DFT results

anatase TiO2 with 2 Dy for Ti and 1 O vacancy in 12 formula units, lowest arrangement found, stress-free, space group P1 | r²SCAN+rVV10 (remark: not checked against measurements; the anatase cell is partly reconstructed) | ECoN(Dy) 6.8 | greatest distance of any Dy atom from its ideal site 0.85 Å | greatest distance of any O atom from its ideal site 1.31 Å
Dy:HfO₂ in the non-polar Pbcn phase, with Dy on 6.25% of cation sites and compensating V_O on 1.56% of O sites, fully relaxed, single Hf₃₀Dy₂O₆₃ SQS | r²SCAN+rVV10 | ECN of Dy 5.5 | average bond distance of Dy to its bonded neighbors 2.244 Å | ECN of Hf 5.7 | average bond distance of Hf to its bonded neighbors 2.078 Å | ECN of O 2.9 | average bond distance of O to its bonded neighbors 2.084 Å